DFT results

When KMgVO₄ [No. 82] is calculated with r2SCAN meta-GGA, the heat of formation is -2.65 eV atom⁻¹.
We ran r2SCAN+rVV10 on Na₂Ni₅Co₂O₁₄ [No. 147] and found that its heat of formation is -1.17 eV atom⁻¹.
We ran r2SCAN+U+rVV10 on CrOF₂ [No. 15] and found that its heat of formation is -2.42 eV atom⁻¹.
When Rb₂RuNbO₆ [No. 148] is calculated with r2SCAN meta-GGA, the heat of formation is -2.03 eV atom⁻¹.
We ran GGA-PBE on half-Heusler LiAlSn [F-43m] and found that its heat of formation is -0.18 eV atom⁻¹.
We ran r2SCAN+U on MgMnSi₂O₆ [No. 15] and found that its heat of formation is -2.94 eV atom⁻¹.
When RbTiCl4 [Cmcm] is calculated with r2SCAN+rVV10, the heat of formation is -2.08 eV atom⁻¹.
When YMgAu [No. 189] is calculated with r2SCAN meta-GGA, the heat of formation is -0.74 eV atom⁻¹.
When Sr3Bi2Fe2O9 [C2/m] is calculated with r2SCAN+U, the heat of formation is -2.15 eV atom⁻¹.
We ran r2SCAN meta-GGA on LaRuAgP₂ [No. 129] (without spin polarization) and found that its heat of formation is -0.94 eV atom⁻¹.
We ran GGA-PBE on RbMoF3 [I4/mmm] and found that its heat of formation is -1.89 eV atom⁻¹.
We ran GGA-PBE on DyHTe [No. 187] and found that its heat of formation is -1.15 eV atom⁻¹.
In experiments on ZnBr2 (I41/acd), the formation enthalpy is -328.7 kJ/mol, or -1.136 eV/atom (298 K). We ran r2SCAN+rVV10 on ZnBr2 [P63mc] and found that its heat of formation is -0.97 eV atom⁻¹.
When TlTmTe₂ [No. 194] is calculated with r2SCAN+rVV10, the heat of formation is -1.18 eV atom⁻¹.
When NaInTe₂ [No. 119] is calculated with HSEsol, the heat of formation is -0.62 eV atom⁻¹.
We ran r2SCAN+rVV10 on TeI6 [P-1] and found that its heat of formation is 0.01 eV atom⁻¹.
When RbNi₂S₃ [No. 166] is calculated with r2SCAN meta-GGA, the heat of formation is -0.75 eV atom⁻¹.
When RbNdTe₂ [No. 166] is calculated with r2SCAN meta-GGA, the heat of formation is -1.68 eV atom⁻¹.
We ran GGA-PBE on SrIrF₇ [No. 12] and found that its heat of formation is -2.30 eV atom⁻¹.
We ran GGA-PBE on Cs₇Tl₅In₂ [No. 8] and found that its heat of formation is -0.11 eV atom⁻¹.
When B6As [R-3m] is calculated with r2SCAN+rVV10, the heat of formation is -0.21 eV atom⁻¹.
When K₄PdSe₄ [No. 40] is calculated with r2SCAN+rVV10, the heat of formation is -0.97 eV atom⁻¹.
We ran rev-vdW-DF2 on Na₂ZrS₃ [No. 12] and found that its heat of formation is -1.55 eV atom⁻¹.
We ran r2SCAN meta-GGA on Fe₅Co₂Si [No. 225] and found that its heat of formation is -0.20 eV atom⁻¹.